Calculated properties

With r2SCAN, we obtain for S at the (11-23)[1-100] symmetric tilt grain boundary in hcp Ru (substituting for Ru, 1.21 solute atoms per nm²) a shortest S-Ru contact of 2.37 Å, a Bader charge of the S solute of -0.58 e and a GB expansion along the plane normal, referenced to the clean GB of -0.03 Å.